Calculations on Ag2CdGeS3Te (Cm) with MACE-MPA-0 (machine-learned potential) yield an isotropic shear modulus μ (Hill approximation) of 11.86 GPa, a Young's modulus (Voigt–Reuss–Hill average) of 32.52 GPa, a ν_VRH of 0.371, a longitudinal wave velocity of the polycrystalline aggregate of 3.403 km s⁻¹, a polycrystalline transverse sound velocity of 1.539 km s⁻¹ and a Debye temperature derived from elastic moduli of 174.7 K.
Calculations on Ba2CdBi2 (Cmc2_1) with r²SCAN yield an electron effective mass of 0.07 mₑ.
Calculations on Mg2GdAg (I4/mmm) (at p = 4.5 GPa) with r²SCAN yield a volume per atom of 20.3 Å^3/atom.
With MACE-MPA-0 (machine-learned potential), we obtain for Cu2MnGaSe4 (I-42m) a heat of formation of -0.42 eV atom⁻¹.
With GGA-PBEsol, we obtain for PdPtNi2Si4 (P1) a volume per atom of 13.3 Å^3/atom.
With r2SCAN-L, we obtain for AgAuNiSn (P3m1) (at 5 GPa) (remark: doubtful) a mean magnitude of the group velocity on the Fermi surface of 5.964 10⁵ m/s.
Calculations on CrPdP (P-62m) (spins parallel) with DFT-LDA yield an electronic DOS in a window of about ±0.2 eV centered on the Fermi energy of 0.560 states/eV per atom, a near-EF spin polarization of 52.29 % and a maximum local spin moment of 2.751 μB.
With HSE06+D3, we obtain for AsNS2Cl6 (Immm) (on the lattice of SbNS2Cl6) a computed lowest direct bandgap of 2.443 eV and a directionally averaged hole effective mass (harmonic mean) of 1.926 mₑ.